DFT results

r2SCAN+rVV10 gives the reaction Mo(CO)6 → Mo(CO)5* + CO on hydroxylated α-cristobalite SiO2(101) (4.9 single silanols/nm²) (1.63 nm² supercell) a length of the Mo-O bond created by the reaction, measured in the product of 2.33 Å.